First-principles data

## CsNaTe in P4/nmm, no. 129
r2SCAN results
CBM effective mass: 0.34 m_0

## TiO2 in P3121, on the lattice of SnO2
LDA results
CBM effective mass: 3.40 m_0
lab value: unstrained TiO2 (anatase, I41/amd): electron mass 1 m_e (approximate)

## Li6O2ClBr in P4/mmm, -1% biaxial strain in the (001) plane
r2SCAN results
CBM effective mass: 0.44 m_0

## GaIn3Te4 in P3m1, no. 156, -3% biaxial strain in the (0001) plane
PBE+D3 results
remark: doubtful
CBM effective mass: 0.09 m_0